Formula	Symmetry	Case	Functional	Remark	Result
amorphous InGaZnO4	-	O atom (bonded to 1 In and 3 Zn; to 1 Ga and 3 Zn without the defect; 3.41 Å from the defect) at interstitial H (charge -1; as a hydroxyl; nearest metals Ga at 2.2 Å, Zn at 2.3 Å, Ga at 2.7 Å, Ga at 2.7 Å and In at 3.0 Å)	DFT-r2SCAN	not checked against measurements; a learned potential made the glass; metals trap two of the electrons, and in HSE06 such forms are almost never as stable as charge +1; without the cell's charged background, about 0.2 eV higher per unit of positive charge; with the core hole its sign may differ	ΔE_B(O 1s, initial state) with respect to the pristine-film O average -0.74 eV; initial-state O 1s core-level binding energy shift relative to the same atom in the defect-free structure -1.34 eV
amorphous SiC:H with a hydrogen content of 42 at.% (simulation cell Si40C44H60)	-	reaction Si-CH3 + H2O → Si-OH + CH4 of one molecule with one Si-CH3 bond, one representative bond, d(Si–C) = 1.88 Å, attacked Si bound to 1 H + 3 C, leaving C to 3 H + 1 Si, angles to the bond at C = 109°, 111°, 115°	r²SCAN on r²SCAN+rVV10 geometries	not checked against measurements; the glass is a bond-switching model	E(pre-reaction complex) − E(empty glass) − E(free molecule) 0.21 eV
Ag(111) with 3.5 Cl per nm² on its terrace	-	etch step *AgCl + *Cl → AgCl2(g) (the Ag is an adatom, and takes Cl from the terrace), 1.15 nm² cell	rev-vdW-DF2//r²SCAN+rVV10	not checked against measurements; its electronic state is in doubt; the open-shell product is less sure	overall reaction energy to the desorbed products 2.93 eV; negative of the adsorption energy of the gaseous product in its most stable adsorbed form found 3.26 eV
the gas-phase dissociative ionization e⁻ + AlH(PH3) → AlH⁺ + PH3 + 2 e⁻	-	-	ωB97M-V//ωB97X-D3(BJ)	not checked against measurements	thermochemical threshold E_th(0 K) 8.39 eV
polar orthorhombic (Pca21) HfO2 with Ga on 18.8% of the cation sites and compensating vacancies on 4.69% of the O sites	-	stress-free, one quasi-random Hf26Ga6O61 cell, single domain, axis 1 the long one and 3 along the polarization as counted from fluorite	DFT-HSE06	not checked against measurements	elastic stiffness C11 258 GPa; elastic stiffness C22 348 GPa; elastic stiffness C33 326 GPa; elastic stiffness C23 109 GPa; elastic stiffness C13 64 GPa; elastic stiffness C12 109 GPa
tantalum mononitride	#187	vacancy-assisted Co migration, N-substitutional, in a pair with V_N, rich limits at Δμ_i = 0 or zero vacancy formation energy, whichever is reached first, without other compounds	PBEsol on r²SCAN geometries	the same calculation in r2SCAN missed its lab check; a lower path may be missing; diffusion in real samples may be far faster	activation energy for diffusion including vacancy formation in the tantalum-rich limit 4.31 eV; activation energy for diffusion including vacancy formation in the nitrogen-rich limit 6.97 eV
gaseous RhF5⁻	-	doublet, anion of: rhodium pentafluoride	B2GP-PLYP-D3(BJ)//ωB97X-D3(BJ)	-	quartet-state electronic energy with respect to the doublet state 0.49 eV
gas-phase reaction CoClBr⁻ → CoCl⁻ + Br	-	-	ωB97M-V//ωB97X-D3(BJ)	not checked against measurements	D(0 K) 4.75 eV
bare monoclinic HfO2(001)	-	surface Hf atom (bonded to 6 O, and to S of the adsorbate; 1.0 Å below the adsorbate-free surface's top heavy atom) beside reacted EtSH (split into C2H5S (on Hf) and H (on O)), coverage 0.95 per nm²	r²SCAN ΔSCF on r²SCAN+rVV10 geometries	its lab check passed, but had no case like this; the surface is metastable, as it has a lower form; its calibration, in a metal, may not carry over; other products may be lower; less sure for a transition metal in a compound	Hf 4f7/2 binding energy (referenced to the vacuum level of the adsorbate-free surface, calibrated to one measured line) 22.26 eV
one Pt atom on free-standing monolayer 1H-MoS2 with Re in place of one Mo	-	-	rev-vdW-DF2 on r²SCAN+rVV10 geometries	the same calculation in r2SCAN+rVV10 missed its lab check; the top is a crossing of two electronic states	transition-state energy relative to the isolated atom, for passage through the sheet 0.62 eV; E_TS for penetration vs. adatom on the pristine sheet 3.71 eV
*AlBrI → *AlI + *Br on Al3Ti(110) (Al-terminated)	-	-	rev-vdW-DF2	this method puts whole depositions too far uphill	reaction energy for separately adsorbed reactants and products 0.36 eV
cubic BAs	F-43m	As on B's site next to interstitial H, in its lowest form at each charge	DD-r²SCAN	not checked against measurements	(+/0) CTL above the VBM 1.50 eV; pressure coefficient of the (+1/0) transition level relative to the valence band maximum -2 meV/GPa; pressure coefficient of the (+1/0) transition level relative to the conduction band, as depth below the CBM -4 meV/GPa
Si–Si bond breaking by HF attack on SiH2(OH)-SiF3 in water (cluster model for Si)	-	3 added explicit waters, c(etchant) = 1 mol/L, along the associative path	PBE0-D3(BJ)/SMD//B3LYP-D4	this method missed its lab check; the change with temperature is unreliable	base-10 logarithm of the per-bond Eyring rate in s⁻¹ at 80 °C and an etchant concentration of 1 mol L⁻¹ 5.1
tantalum disilicide	#180	anti-site disordering, long-range order parameter S = 0.90, with 1 fully ordered and 0 fully disordered	DFT-PBEsol	-	root mean square deviation (RMSD) of atomic positions from the lattice sites 0.12 Å; largest principal strain against the perfect crystal at equal volume (in any cell, uncertain by up to 2 points) 0.7 %
Si0.5Ge0.5(100)-(2×1), with one Cl on each dimer atom	-	etch step (*Si)GeCl3 + HCl(g) → *SiH + GeCl4(g) (HCl breaking the last Ge-Si back bond; once the site has reacted with 2 Cl2), 1.22 nm² cell, Ge site starting with 2.17, 2.17 and 2.17 Å bonds to Cl and one 2.52 Å bond to Si	HSE06-D3(BJ)//r²SCAN+rVV10 with a CCSD(T) cluster correction	not checked against measurements; includes the strain of a crowded layer; one random arrangement of the alloy	E_ads of the reactant prior to reaction (more negative = stronger binding) -0.20 eV; E_rxn, isolated reactants to isolated products -1.83 eV; reaction energy from the separated reactants to the adsorbed products, before desorption -2.21 eV; desorption energy (E_des) of the gas-phase product 0.38 eV
diffusion of subsurface H toward the Al-terminated RuAl(100) surface	-	H areal density 1.4 nm⁻², from the energetically preferred site 2.15–4.3 Å below the surface to that in the top 2.15 Å	BEEF-vdW on rescaled rev-vdW-DF2 geometries	not checked against measurements	zero-point-exclusive overall barrier height 0.22 eV
amorphous oxide with a metal composition of In:Ga:Zn = 1:3:2	-	O atom (bonded to 1 In and 2 Ga; 3.24 Å from the defect) at an O vacancy (charge 0; the missing O was bonded to 2 In and 1 Ga; nearest metals In at 1.6 Å, Ga at 1.9 Å, In at 2.0 Å, Ga at 3.2 Å and Ga at 3.2 Å)	DFT-r2SCAN	such values missed their lab check; a learned potential made the glass	¹⁷O quadrupole coupling constant (C_Q) 5.43 MHz; EFG tensor asymmetry 0.08
(101) surface of α-cristobalite SiO2 at a coverage of 4.9 NH2 nm⁻²	-	reaction N-H* + RuO4 → N-RuO3(OH)*, cell footprint 1.63 nm², gas pressure set to 10 Pa	transition-state theory on r²SCAN+rVV10	this method missed its lab check on sticking probabilities; the product can fall back, so it assumes a further step that takes 1 s; the slab has a lower form; the surface is metastable, as it has a lower form	log10 of the net rate per site in s⁻¹ at 150 °C, ignoring competing reactions -17.6; log10 of the net rate per site in s⁻¹ at 250 °C, ignoring competing reactions -16.7; log10 of the net rate per site in s⁻¹ at 350 °C, ignoring competing reactions -16.1; log10 of the net rate per site in s⁻¹ at 450 °C, ignoring competing reactions -15.6
pristine Pt(111)	-	reaction BuPO3H2 → C4H10O3P* + H* (by C-H scission; BuPO3H2 = butylphosphonic acid), in-plane cell area 1.07 nm²	rev-vdW-DF2//r²SCAN+rVV10	not checked against measurements; its electronic state is in doubt	reaction energy to the adsorbed products, relative to the separated reactants -1.13 eV
Er_Li at the 180° (11-20) DW in R3c-LiNbO3	-	Y wall, defect charge +2, fractional position (0.25, 0.25, 0.25) in the non-polar parent's rhombohedral cell, areal density one defect per 82 Å²	r²SCAN+rVV10	not checked against measurements; uncorrected for its images' field, which can attract the wall	activation energy for the domain wall to step through the defect (easier direction) 0.118 eV; barrier to the wall stepping through the defect in the less favourable direction 0.133 eV; overall migration barrier of the domain wall past the defect in the easier direction 0.246 eV; overall activation energy for the domain wall to cross the defect, harder direction 0.246 eV
(111) surface of iridium with 25% of its fcc hollows occupied by oxygen in a 2×2 superstructure	-	surface Ir atom (bonded to 2 H, O and 9 Ir, and to C of the adsorbate; 0.9 Å below the adsorbate-free surface's top heavy atom) beside reacted Ta(NMe2)5 (split into C10H28N5Ta (on Ir and O) and 2 × H (on Ir)), coverage 0.98 × 10¹⁴ cm⁻²	r²SCAN+rVV10	other products may be lower	bond distance R(Ir–H) 1.80 Å; bond distance R(Ir–O) 2.10 Å; shortest Ir–Ir bond 2.70 Å; largest bonded Ir–Ir distance 3.10 Å; Ir–C bond length to the adsorbate 2.09 Å
germanium-I	-	lattice vacancy (Vac_Ge), at the measured lattice, charge -2, spin 1, about C3v symmetry, nucleus: Ge with 4 Ge at 2.46 to 2.52 Å, 4.44 Å from the atom with the most spin, mean of 3 alike	DFT-HSE06	the ground state is unsure; probably depends on the cell's size; sensitive to the k-mesh; the isotropic part lacks core polarization	⁷³Ge hyperfine principal value A_1 (ordered by increasing magnitude) -2.93 MHz; intermediate-magnitude principal value of the ⁷³Ge hyperfine tensor -2.99 MHz; ⁷³Ge principal hyperfine coupling constant (largest in magnitude) -4.54 MHz
Cu_5 cluster on the clean ZrN(100) surface	-	lowest-energy structure found, unreacted with the surface	DFT-PBEsol	the same calculation in r2SCAN+rVV10 missed its lab check	energy per atom to break the cluster up completely into isolated adatoms on the surface 0.85 eV; reaction energy for cluster(N) → cluster(N−1) + isolated adatom, all adsorbed 1.51 eV; energy per metal atom referenced to the bulk phase of the metal 0.88 eV; average binding energy per atom of the supported cluster, free-atom reference (positive = bound) 3.20 eV; energy cost of dividing into two surface-bound clusters with 3 and 2 atoms 1.67 eV
MoOF2 adsorbate on Mo(321)	-	-	detailed balance with unit sticking on r²SCAN+rVV10//rev-vdW-DF2	the same calculation in rev-vdW-DF2 missed its lab check on binding energies; some starts fell apart, so it may be short-lived	log10 k_des (s⁻¹) at 200 °C -41.8; log10 k_des (s⁻¹) at 300 °C -31.2; log10 k_des (s⁻¹) at 400 °C -23.8